First-principles data

Hf3Nb2C3N2 (I4/mmm) / DFT-HSE06 / enthalpy of formation: -1.22 eV atom⁻¹
Mo4NbN4 (I4/m) / DFT-r2SCAN / enthalpy of formation: -0.50 eV atom⁻¹
ZrPt₂In (No. 131) / r2SCAN+SOC (remark: doubtful: it includes the strain energy of another functional's geometry) / enthalpy of formation: -0.77 eV atom⁻¹
NaAl₂S₃I (No. 8) / DFT-r2SCAN / enthalpy of formation: -1.29 eV atom⁻¹
MnFe₂PdNi₂ (No. 47) / SevenNet-l3i5 (machine-learned potential) (remark: not the ground state) / enthalpy of formation: -0.07 eV atom⁻¹
SrIn5O8 (F-43m) / DFT-HSE06 (remark: doubtful: it includes the strain energy of another functional's geometry) / enthalpy of formation: -1.75 eV atom⁻¹
Cu2CdSnS2Se2 (C2) / DFT-PBEsol / enthalpy of formation: -0.38 eV atom⁻¹
HfPd8 (I4/mmm) / DFT-PBEsol / enthalpy of formation: -0.45 eV atom⁻¹
CuGa₂S₄ (No. 164) / DFT (LDA) (remark: doubtful: it includes the strain energy of another functional's geometry) / enthalpy of formation: -0.62 eV atom⁻¹
Cd₄ZnSe₅ (No. 166) / DFT-r2SCAN / enthalpy of formation: -0.61 eV atom⁻¹
SnPtS2Te2 (Imm2) / WC (remark: doubtful: it includes the strain energy of another functional's geometry) / enthalpy of formation: -0.30 eV atom⁻¹
La₂CI₂ (No. 164) / SevenNet-l3i5+D3(BJ) (machine-learned potential) / enthalpy of formation: -1.15 eV atom⁻¹